{"compound": "LaLuAl₂O₆", "space_group": "R32", "method": "DFT-PBEsol", "softest optical mode frequency at q = 0 (negative if unstable) [cm^-1]": -124.3}
{"compound": "B11 TiAg", "space_group": "P4/nmm", "method": "EAM (force field)", "softest optical mode frequency at q = 0 (negative if unstable) [cm^-1]": 84.42}
{"compound": "AuAgCd₂", "space_group": "Fm3̄m", "method": "PET-OMat-S (machine-learned potential)", "softest optical mode frequency at q = 0 (negative if unstable) [cm^-1]": 71.86}
{"compound": "vanadium nitride", "space_group": "P6₃/mmc", "system": "-0.5% biaxial strain in the (0001) plane", "method": "PET-OMat-S (machine-learned potential)", "softest optical mode frequency at q = 0 (negative if unstable) [cm^-1]": 263.0}
{"compound": "HfTa₂C₃", "space_group": "P3̄m1", "method": "DFT-PBE", "softest optical mode frequency at q = 0 (negative if unstable) [cm^-1]": 102.4}
{"compound": "L10 PtZn", "space_group": "P4/mmm", "system": "+2% biaxial strain in the (001) plane", "method": "PET-OMat-S (machine-learned potential)", "softest optical mode frequency at q = 0 (negative if unstable) [cm^-1]": 153.7}
{"compound": "Al₅As₄Sb", "space_group": "R3m", "method": "MACE-MPA-0+D3(BJ) (machine-learned potential)", "softest optical mode frequency at q = 0 (negative if unstable) [cm^-1]": 44.70}
{"compound": "Hg₂STe", "space_group": "P3m1", "system": "on the lattice of Cd2STe", "method": "MACE-MPA-0 (machine-learned potential)", "softest optical mode frequency at q = 0 (negative if unstable) [cm^-1]": 24.75}
{"compound": "YSc₃AlN₅", "space_group": "R3m", "method": "DFT-r2SCAN", "softest optical mode frequency at q = 0 (negative if unstable) [cm^-1]": 114.5, "average electronic part of the relative permittivity": 9.009, "long-wavelength index of refraction (isotropic average)": 3.001}
{"compound": "Al3PAs2", "space_group": "Imm2", "method": "SevenNet-0 (machine-learned potential)", "softest optical mode frequency at q = 0 (negative if unstable) [cm^-1]": 105.4}
{"compound": "ε-iron", "system": "+2.25% biaxial strain in the (10-10) plane", "method": "DFT-PBE", "remark": "doubtful", "softest optical mode frequency at q = 0 (negative if unstable) [cm^-1]": 216.9}
{"compound": "cobalt carbonate", "space_group": "R3̄c", "system": "-1.5% uniaxial strain along [0001]", "method": "DFT-PBE", "softest optical mode frequency at q = 0 (negative if unstable) [cm^-1]": 162.5}
{"compound": "copper aluminum ditelluride", "space_group": "P3m1", "system": "-1% biaxial strain in the (0001) plane", "method": "DFT (LDA)", "softest optical mode frequency at q = 0 (negative if unstable) [cm^-1]": 35.91}
{"compound": "Sr4Sb2O", "space_group": "I4/mmm", "system": "on the lattice of Sr4As2O", "method": "DFT-PBE", "softest optical mode frequency at q = 0 (negative if unstable) [cm^-1]": 70.60}
{"compound": "Nb₂Ru₃", "space_group": "R3̄m", "method": "PET-OMat-S (machine-learned potential)", "softest optical mode frequency at q = 0 (negative if unstable) [cm^-1]": 17.39}
{"compound": "B₂NP", "space_group": "P3m1", "system": "-1% biaxial strain in the (11-20) plane", "method": "DFT-PBE", "softest optical mode frequency at q = 0 (negative if unstable) [cm^-1]": 269.3}
{"compound": "PdPtCo₂O₄", "space_group": "C2/m", "method": "PET-OMAD-S (machine-learned potential)", "softest optical mode frequency at q = 0 (negative if unstable) [cm^-1]": 123.7}
{"compound": "Hg₃ZnTe₄", "space_group": "P4̄m2", "method": "DFT (LDA)", "softest optical mode frequency at q = 0 (negative if unstable) [cm^-1]": 21.09}
{"compound": "WRe", "space_group": "Cmmm", "method": "EAM (force field)", "softest optical mode frequency at q = 0 (negative if unstable) [cm^-1]": 112.9}
{"compound": "α-TiNBr", "space_group": "Pmmn", "method": "PET-OMAD-S+D3(BJ) (machine-learned potential)", "softest optical mode frequency at q = 0 (negative if unstable) [cm^-1]": 70.03}
{"compound": "Hg₂Mg₂SeSTe₂", "space_group": "Pmm2", "method": "PET-OMAD-S (machine-learned potential)", "softest optical mode frequency at q = 0 (negative if unstable) [cm^-1]": 15.53}
{"compound": "Al₄AsP₃", "space_group": "P4̄3m", "method": "PBE+D3(BJ)", "softest optical mode frequency at q = 0 (negative if unstable) [cm^-1]": 118.1}
{"compound": "RbMg2AsS", "space_group": "I-4m2", "method": "PET-MAD-S 1.6 (machine-learned potential)", "softest optical mode frequency at q = 0 (negative if unstable) [cm^-1]": 45.16}
{"compound": "In₂AlP₂As", "space_group": "P3m1", "method": "DFT-PBE", "softest optical mode frequency at q = 0 (negative if unstable) [cm^-1]": 47.37}